Calculated properties

| formula | system | functional | remark | resonant frequency of phonon–defect scattering [THz] |
|---|---|---|---|---|
| beta-SiC | Co at the Si position (Co_{Si}), defect charge of +1 | r2SCAN + T-matrix | not checked against measurements; the defect's scattering is probably a little low; a weak resonance can come from the cell's size | 6.6 |
| zinc blende GeSi | Sn at the Si position (Sn_{Si}), ordered model, charge q = 0 | PBEsol (partly with r2SCAN force constants) + T-matrix | not checked against measurements; the real, disordered material conducts heat much less well | 2.0 |